DFT results

B2 ScZn [Pm-3m], (110) surface, 7.0 Å film by r²SCAN → WF 4.01 eV
BaLaPd2Ga2 [P-3m1], (11-20) surface, 4.5 Å film by HSE → WF 3.15 eV
Ti4InC2P [P-6m2], (11-20) surface, 4.7 Å film by r²SCAN+SOC → WF 3.96 eV
Ag1 Br1 Cl1 [Cm], sheet, 3 monolayers by rVV10 (remark: doubtful) → WF 6.48 eV
Al3 Sc2 Zn1(10-10) surface [P6_3/mmc], film thickness 13.8 Å by HISS → WF 3.61 eV
Ge1 Hf1 V1(001) surface [P4/nmm], film thickness 14.4 Å by LDA → WF 3.32 eV
LaPdCuSn2 [P21/m], (010) surface, 11.1 Å film by r²SCAN+SOC → WF 4.03 eV
hexagonal TbH3O3(0001) surface, film thickness 3.5 Å by r²SCAN (remark: doubtful: the run may have ended in a false, metastable or unconverged electronic or spin state) → WF 1.98 eV
TaIr2Ga [I4/mmm], (100) surface, 6.0 Å film by rMS-RPBEl (remark: doubtful: the cell isn't fully relaxed) → WF 4.66 eV
Si1 Ta1 W1(010) surface [Ima2], film thickness 6.0 Å by vdW-DF-cx → WF 3.85 eV
C2 Ga2 Nb3 V1(11-20) surface [P3m1], film thickness 4.6 Å by GGA-PBEsol → WF 3.81 eV
FeRh2Co [I-4m2], (100) surface, 5.5 Å film by BLYP → WF 4.24 eV
Rh1 Sb1, (001) film, roughly 10 Å in thickness, outermost Sb sites occupied by Bi by GGA-PBEsol → WF 4.27 eV
Rh1 Ru1 V1 Zn1(110) surface [F-43m], film thickness 6.3 Å by r²SCAN+SOC → WF 4.70 eV
Hf2 S3(010) surface [C2/m], film thickness 21.2 Å by WC → WF 3.97 eV
Mo1 Ti1 V2(110) surface [Fm-3m], film thickness 6.5 Å by r²SCAN+SOC → WF 4.64 eV